Computed values

| compound | method | remark | static dielectric constant |
|---|---|---|---|
| non-crystalline (HfO2)0.579(Al2O3)0.164(La2O3)0.094(ZrO2)0.164 | DFT-r2SCAN | a learned potential made the glass | 18.1 |
| amorphous Ge27Sb17Te56 | DFT-r2SCAN | a learned potential made the glass | 36.4 |
| amorphous As23Ge14S40Se23 | DFT-r2SCAN | a learned potential made the glass | 7.40 |
| non-crystalline Ga17Sb23Se60 (at.%) | DFT-r2SCAN | a learned potential made the glass | 18.6 |
| amorphous In17As14Sn9Se60 | DFT-r2SCAN | a learned potential made the glass | 18.1 |
| non-crystalline (ZnO)0.449(SnO2)0.289(GeO2)0.193(Al2O3)0.07 | DFT-r2SCAN | a learned potential made the glass | 13.2 |
| non-crystalline Ge9Se67S24 (at.%) | DFT-r2SCAN | a learned potential made the glass | 6.79 |
| non-crystalline (Ta2O5)0.59(Y2O3)0.22(Al2O3)0.19 | DFT-r2SCAN | a learned potential made the glass | 16.2 |
| amorphous Sb17As11Ge10S62 | DFT-r2SCAN | a learned potential made the glass | 11.2 |
| amorphous Sb44As22Te34 | DFT-r2SCAN | a learned potential made the glass | 45.4 |
| non-crystalline (GeO2)0.546(TiO2)0.227(SiO2)0.196(Nb2O5)0.031 | DFT-r2SCAN | a learned potential made the glass | 7.17 |
| Al2O3-SnO2-In2O3-Ga2O3 glass (25.8 mol% Al2O3, 15.2 mol% In2O3 and 10.6 mol% Ga2O3, balance SnO2) | DFT-r2SCAN | a learned potential made the glass | 11.7 |
| amorphous Si74Al26 oxide | DFT-r2SCAN | a learned potential made the glass | 4.47 |
| non-crystalline (SiO2)0.667(Na2O)0.233(Li2O)0.1 | DFT-r2SCAN | a learned potential made the glass | 5.96 |
| amorphous Al35K24B23Si18 oxide | DFT-r2SCAN | a learned potential made the glass | 5.65 |
| amorphous Y37Al36Hf27 oxide | DFT-r2SCAN | a learned potential made the glass | 13.7 |
| non-crystalline (GeO2)0.55(BaO)0.45 | DFT-r2SCAN | a learned potential made the glass | 11.3 |
| non-crystalline As38Sb21Te27Se14 (at.%) | DFT-r2SCAN | a learned potential made the glass | 30.2 |
| non-crystalline Hf0.39Zr0.36La0.25O1.71N0.11 | DFT-r2SCAN | a learned potential made the glass | 22.5 |
| non-crystalline (Ga2O3)0.5(Ta2O5)0.5 | DFT-r2SCAN | a learned potential made the glass | 13.7 |
| non-crystalline GeO2–TiO2–SiO2 (50 mol% GeO2, 31 mol% TiO2, 19 mol% SiO2) | DFT-r2SCAN | a learned potential made the glass | 8.06 |
| non-crystalline Ge26Te18Se56 (at.%) | DFT-r2SCAN | a learned potential made the glass | 10.5 |
| non-crystalline (HfO2)0.74(SiO2)0.219(Sc2O3)0.042 | DFT-r2SCAN | a learned potential made the glass | 14.8 |
| non-crystalline La0.39Sc0.34Hf0.27O0.65N0.65 | DFT-r2SCAN | a learned potential made the glass | 24.2 |